Computed values

With MACE-MPA-0 (machine-learned potential), we obtain for Sc_Hf in Cu1 Hf1 In1 Ni1 [F-43m, cubic] (sublattice concentration 1/8) a ΔE_sub of -0.35 eV.
Calculations on Br1 F2 K3 [Immm, orthorhombic] with HSE06 yield a volume of 25.9 Å3/atom.
Calculations on Ir1 Ti2 V2 [I4/mmm, tetragonal] with PBEsol yield a theoretical bandgap energy of 0.00 eV.
Calculations on neutral Kr_i in Ag1 Ba1 Bi1 [P-6m2, hexagonal] (24-atom simulation cell) with PBEsol yield a DOS near EF (about ±0.4 eV) of 0.264 states/eV per atom.